Compound & Space group & System & experiment & Theory & Result \\
\hline
TiBa3S4F2 & P-1, triclinic & - & - & DFT (r2SCAN) & mass per unit volume 3.84 g/cm^3; E_hull (compound itself excluded from the hull) 57 meV/atom; crystal binding energy relative to isolated atoms 5.12 eV per atom \\
LuPO4 & I-42m, tetragonal & - & LuPO4 (I41/amd): density 6.53 g/cm³ & DFT (r2SCAN) & mass per unit volume 6.59 g/cm^3; crystal binding energy relative to isolated atoms 6.34 eV per atom \\
YBi2O4Cl & P4/mmm & - & - & optB86b-vdW & mass per unit volume 7.55 g/cm^3; E_hull (compound itself excluded from the hull) -67 meV/atom \\
WRbO3F & Cm, monoclinic & - & - & DFT (r2SCAN) & mass per unit volume 5.82 g/cm^3; E_hull (compound itself excluded from the hull) -16 meV/atom; crystal binding energy relative to isolated atoms 5.61 eV per atom \\
TlVO5Se & Pna2_1, orthorhombic & - & density 5.616 g/cm³ (single crystal, calculated from X-ray cell, X-ray diffraction) & DFT (r2SCAN) & mass per unit volume 5.61 g/cm^3; crystal binding energy relative to isolated atoms 4.55 eV per atom \\
RuZn intermetallic & Pm-3m, cubic & - & - & DFT (r2SCAN) & mass per unit volume 10.25 g/cm^3; E_hull (compound itself excluded from the hull) 207 meV/atom; crystal binding energy relative to isolated atoms 3.79 eV per atom; total DOS at the Fermi energy 0.68 per eV per atom \\
Li2NiH5 (lithium nickel hydride) & P4/mmm, tetragonal & - & - & DFT (r2SCAN) & mass per unit volume 2.02 g/cm^3; E_hull (compound itself excluded from the hull) 20 meV/atom; crystal binding energy relative to isolated atoms 2.71 eV per atom; total DOS at the Fermi energy 0.07 per eV per atom \\
PtIn8Bi2 intermetallic & P4/mmm, tetragonal & - & - & DFT (r2SCAN) & mass per unit volume 8.61 g/cm^3; E_hull (compound itself excluded from the hull) 91 meV/atom; crystal binding energy relative to isolated atoms 2.78 eV per atom; total DOS at the Fermi energy 0.45 per eV per atom \\
Sn2BF7 & P3m1, trigonal & - & - & DFT (r2SCAN) & mass per unit volume 3.62 g/cm^3; crystal binding energy relative to isolated atoms 4.58 eV per atom \\
BiSb2O4I & P4/mmm, tetragonal & - & - & DFT (r2SCAN) & mass per unit volume 7.36 g/cm^3; crystal binding energy relative to isolated atoms 3.66 eV per atom \\
β-Li2TiO3 & C2/c & - & density 3.43 g/cm³ & r²SCAN+U & mass per unit volume 3.44 g/cm^3; E_hull (compound itself excluded from the hull) -55 meV/atom \\
Ag2ZnI4 & I-4 & - & - & r²SCAN+rVV10 & mass per unit volume 5.45 g/cm^3; E_hull (compound itself excluded from the hull) 3 meV/atom; crystal binding energy relative to isolated atoms 2.41 eV per atom \\
Ti2BiNCl2 & P2/m, monoclinic & - & - & optB86b-vdW & mass per unit volume 5.38 g/cm^3; E_hull (compound itself excluded from the hull) 76 meV/atom; total DOS at the Fermi energy 0.37 per eV per atom \\
LaPd7B2 (lanthanum palladium boride) & P-6m2, hexagonal & - & - & DFT (PBEsol) & mass per unit volume 8.41 g/cm^3; total DOS at the Fermi energy 0.43 per eV per atom \\
Sr4SiAs4 & P-43m, cubic & NM calculation & - & r²SCAN+rVV10 & mass per unit volume 4.40 g/cm^3; crystal binding energy relative to isolated atoms 3.85 eV per atom \\
CsRbPb2Br6 (cesium rubidium lead bromide) & Pm, monoclinic & - & - & r²SCAN+rVV10 & mass per unit volume 4.76 g/cm^3; E_hull (compound itself excluded from the hull) 31 meV/atom; crystal binding energy relative to isolated atoms 3.11 eV per atom \\
Zr3FeH8 & Pm-3m & - & - & DFT (r2SCAN) & mass per unit volume 5.49 g/cm^3; crystal binding energy relative to isolated atoms 3.78 eV per atom; total DOS at the Fermi energy 0.304 per eV per atom \\
Ba2ZrSeS3 & Immm & - & - & r²SCAN+rVV10 & mass per unit volume 4.45 g/cm^3; E_hull (compound itself excluded from the hull) 77 meV/atom; crystal binding energy relative to isolated atoms 5.35 eV per atom \\
LiAg2H3S3 & Cm & - & - & DFT (r2SCAN) & mass per unit volume 3.52 g/cm^3; E_hull (compound itself excluded from the hull) 41 meV/atom; crystal binding energy relative to isolated atoms 2.92 eV per atom \\
RhAs2 (rhodium arsenide) & P2_1/c, monoclinic & - & density 8.15 g/cm³ (CoSb2 type, X-ray density, X-ray diffraction) & r²SCAN+rVV10 & mass per unit volume 8.09 g/cm^3; E_hull (compound itself excluded from the hull) -70 meV/atom; crystal binding energy relative to isolated atoms 4.56 eV per atom \\
zircon-type ScAsO4 & I4_1/amd, tetragonal & - & - & r²SCAN+D4 & mass per unit volume 4.45 g/cm^3 \\
SnInSeCl & Pmn2_1, orthorhombic & - & - & vdW-DF3-opt2 & mass per unit volume 5.22 g/cm^3; E_hull (compound itself excluded from the hull) 0 meV/atom \\
MgZnAs4 (magnesium zinc arsenide) & F222, orthorhombic & - & - & r²SCAN+rVV10 & mass per unit volume 4.81 g/cm^3; E_hull (compound itself excluded from the hull) 50 meV/atom; crystal binding energy relative to isolated atoms 2.91 eV per atom \\
Ti5ZnBi3 intermetallic & P6_3/mcm, hexagonal & - & - & r²SCAN+rVV10 & mass per unit volume 9.20 g/cm^3; E_hull (compound itself excluded from the hull) -16 meV/atom; crystal binding energy relative to isolated atoms 4.05 eV per atom; total DOS at the Fermi energy 0.48 per eV per atom \\
BaNiN (barium nickel nitride) & P4_2/mmc, tetragonal & - & - & r²SCAN+rVV10 & mass per unit volume 6.35 g/cm^3; crystal binding energy relative to isolated atoms 4.54 eV per atom; total DOS at the Fermi energy 0.41 per eV per atom \\
KZnVO4 & I-4 & - & - & DFT (r2SCAN) & mass per unit volume 2.92 g/cm^3; E_hull (compound itself excluded from the hull) 39 meV/atom; crystal binding energy relative to isolated atoms 4.89 eV per atom \\
BaRuB (barium ruthenium boride) & P4/nmm, tetragonal & NM calculation & - & DFT (r2SCAN) & mass per unit volume 5.16 g/cm^3; total DOS at the Fermi energy 0.744 per eV per atom \\
LiZrIn2 & Cmmm & - & - & DFT (r2SCAN) & mass per unit volume 6.37 g/cm^3; crystal binding energy relative to isolated atoms 3.39 eV per atom; total DOS at the Fermi energy 0.478 per eV per atom \\
PdSeCl & P42/mmc & - & - & r²SCAN+rVV10 & mass per unit volume 5.49 g/cm^3; E_hull (compound itself excluded from the hull) -41 meV/atom; crystal binding energy relative to isolated atoms 3.38 eV per atom; total DOS at the Fermi energy 0.25 per eV per atom \\
antifluorite Mg2Ge & Fm-3m & - & density 3.09 g/cm³ (298 K) & DFT (r2SCAN) & mass per unit volume 3.12 g/cm^3; E_hull (compound itself excluded from the hull) -101 meV/atom; crystal binding energy relative to isolated atoms 2.79 eV per atom \\
SrNdCrO4 (strontium neodymium chromium oxide) & I4mm, tetragonal & - & - & r²SCAN+U & mass per unit volume 6.35 g/cm^3; E_hull (compound itself excluded from the hull) -16 meV/atom \\
LiAsTe2 & R-3m & - & - & r²SCAN+rVV10 & mass per unit volume 5.54 g/cm^3; E_hull (compound itself excluded from the hull) 56 meV/atom; crystal binding energy relative to isolated atoms 2.81 eV per atom \\